Calculated properties

Hf5C2Ge2Sn (space group R3m); rSCAN (remark: doubtful: it includes the strain energy of another functional's geometry); heat of formation -0.13 eV per atom
NiAg₃ (space group P4/mmm, tetragonal); WC; Fermi velocity averaged over the Fermi surface 5.440 10⁵ m/s